Calculated properties

When a pair made of Al at the Ga position and B at the Ga position (Al(Ga)–B(Ga)) in wurtzite GaN (charge +1, Cs symmetry, local vibrational mode: the 6th highest of 10 found about its light atoms, in a phonon gap) is calculated with r²SCAN (remark: further local modes may be missing), the inclination to the c axis of the motion of the boron atom in the defect is 11 degrees.